First-principles data

compound & symmetry & measured & theory & result \\
\hline
monoclinic UTaO5F & P21/c, no. 14 & - & r2SCAN+rVV10 & ρ 7.25 g/cc; formation energy with respect to competing phases 33 meV per atom; cohesive energy per atom 6.92 eV/atom \\
dolomite-type BaSn(BO3)2 & - & - & r²SCAN & ρ 4.80 g/cc; formation energy with respect to competing phases -22 meV per atom; cohesive energy per atom 6.08 eV/atom \\
monoclinic CaCo2O4 & P21/m, no. 11 & - & r²SCAN & ρ 4.94 g/cc; formation energy with respect to competing phases -38 meV per atom; cohesive energy per atom 5.22 eV/atom \\
PbSi2O6 & P42/mnm & - & r2SCAN+rVV10 & ρ 6.95 g/cc; formation energy with respect to competing phases 243 meV per atom; cohesive energy per atom 5.45 eV/atom \\
tetragonal Zr2Sn & I4/mmm, no. 139 & - & r²SCAN & ρ 7.30 g/cc; cohesive energy per atom 5.41 eV/atom; DOS at the Fermi level 0.686 per eV per atom \\
hexagonal TaV2B6 & P6/mmm, no. 191 & - & r²SCAN & ρ 7.75 g/cc; formation energy with respect to competing phases 37 meV per atom; cohesive energy per atom 6.78 eV/atom; DOS at the Fermi level 0.42 per eV per atom \\
cubic ThRu3C & Pm-3m, no. 221 & - & r²SCAN & ρ 12.18 g/cc; formation energy with respect to competing phases -37 meV per atom; cohesive energy per atom 6.79 eV/atom; DOS at the Fermi level 0.38 per eV per atom \\
rhombohedral LiPbCl3 & R3c, no. 161 & - & r2SCAN+rVV10 & ρ 4.50 g/cc; formation energy with respect to competing phases 36 meV per atom; cohesive energy per atom 3.42 eV/atom \\
orthorhombic ErPS & Pnma, no. 62 & - & r²SCAN & ρ 6.61 g/cc; formation energy with respect to competing phases -41 meV per atom \\
tetragonal Y2Pd2Cd & P4/mbm, no. 127 & - & r²SCAN & ρ 7.61 g/cc; formation energy with respect to competing phases -10 meV per atom; cohesive energy per atom 4.32 eV/atom; DOS at the Fermi level 0.71 per eV per atom \\
cubic YGa & Pm-3m, no. 221 & - & r²SCAN & ρ 5.81 g/cc; cohesive energy per atom 4.13 eV/atom; DOS at the Fermi level 0.38 per eV per atom \\
rhombohedral KCu2MnO6 & R-3, no. 148 & - & r2SCAN+U & ρ 3.82 g/cc; DOS at the Fermi level 0.485 per eV per atom \\
rhombohedral caesium triiodide (CsI3) & R-3m, no. 166 & CsI3 (orthorhombic, Pnma): density 4.47 g/cm³ (298 K) & r2SCAN+rVV10 & ρ 4.68 g/cc; formation energy with respect to competing phases 22 meV per atom; cohesive energy per atom 2.22 eV/atom \\
monoclinic CsRbPtGe & P21/m, no. 11 & - & r2SCAN+rVV10 & ρ 5.51 g/cc; formation energy with respect to competing phases 19 meV per atom; cohesive energy per atom 3.26 eV/atom; DOS at the Fermi level 0.33 per eV per atom \\
tetragonal Ce2BiN2 & I4/mmm, no. 139 & - & r²SCAN & ρ 7.93 g/cc; formation energy with respect to competing phases -121 meV per atom; cohesive energy per atom 5.44 eV/atom; DOS at the Fermi level 0.23 per eV per atom \\
monoclinic LaGdAc2O6 & Pm, no. 6 & - & r²SCAN & ρ 8.34 g/cc; formation energy with respect to competing phases 28 meV per atom; cohesive energy per atom 6.83 eV/atom \\